DFT results

Ga$_4$Al$_5$InP$_4$Sb$_6$ [Cm] by PET-OMat-S (machine-learned potential) -> ΔE$_f$ -0.2 eV atom⁻¹
Zr8Ir3Rh3Co2 [Cm] by r2SCAN -> ΔE$_f$ -0.7 eV atom⁻¹
Ir$_3$Ni$_3$GeSi$_5$ [Pmm2] by revTPSS (remark: doubtful: it includes the strain energy of another functional's geometry) -> ΔE$_f$ -0.5 eV atom⁻¹
K2AgAuS2 [C2/m] by PET-MAD-S 1.6 (machine-learned potential) -> ΔE$_f$ -0.9 eV atom⁻¹
Hf$_2$In$_4$Ga [P4/mbm] by PBEsol -> ΔE$_f$ -0.3 eV atom⁻¹
BiSbS$_3$ [C2/m] by HSE06+D3(BJ) (remark: doubtful: it includes the strain energy of another functional's geometry) -> ΔE$_f$ -0.4 eV atom⁻¹
HgZnS$_2$ [Pmn2$_1$] by HSE06 -> ΔE$_f$ -0.6 eV atom⁻¹
YCuSTe [P2$_1$/c] by PBEsol -> ΔE$_f$ -1.2 eV atom⁻¹
FePd$_2$O$_6$ [P$\bar{3}$1m] by r2SCAN+rVV10 -> ΔE$_f$ -0.7 eV atom⁻¹
CdBe$_3$Te$_4$ [I$\bar{4}$2m] by vdW-DF2 -> ΔE$_f$ -0.4 eV atom⁻¹
Ti$_8$Si$_2$C$_3$N [Cm] by LDA -> ΔE$_f$ -1.1 eV atom⁻¹
Cd$_3$O$_2$S [Cc] by PBEsol -> ΔE$_f$ -0.9 eV atom⁻¹